DFT results

r²SCAN run on MnGeS4 [C2/m, No. 12], 2D slab, N = 2 layers finished: vacuum work function = 6.43 eV
r²SCAN run on WMo2Co2 [I4mm], (100) surface, 10.8 Å film finished: vacuum work function = 3.95 eV
r²SCAN run on intermetallic Rh2Pd7 (10-10) [P-31m, No. 162], t_film = 8.2 Å finished: vacuum work function = 4.68 eV
PBEsol run on cobalt digermanide, (100) surface slab, with a thickness of about 7 Å finished: vacuum work function = 4.71 eV
LDA run on intermetallic Y2RhSn (100) [P2_1/m, No. 11], t_film = 5.8 Å finished: vacuum work function = 4.00 eV
LDA run on RuSbAs (100) [P2_1/c, No. 14], t_film = 10.8 Å finished: vacuum work function = 4.58 eV
rVV10 run on WMo2ReSe8 [Pm], sheet, 2 layers finished: vacuum work function = 4.02 eV
r²SCAN run on intermetallic Sc5NiAg4, (110) surface slab, approximately 9 Å thick, indexed in the unit cell of the ordered structure finished: vacuum work function = 3.50 eV
HSEsol+SOC run on ruthenium dinitride (100) [Pnnm, No. 58], t_film = 8.1 Å finished: vacuum work function = 4.58 eV
PBEsol run on Hf3BSe3 (010) [P2_1/m, No. 11], t_film = 5.3 Å finished: vacuum work function = 4.22 eV
HSEsol run on intermetallic VPdAu (110) [I4mm, No. 107], t_film = 3.9 Å (remark: doubtful) finished: vacuum work function = 4.60 eV
v2-sregTM run on SrAu6Ge [R-3m], (11-20) surface, 17.1 Å film finished: vacuum work function = 4.77 eV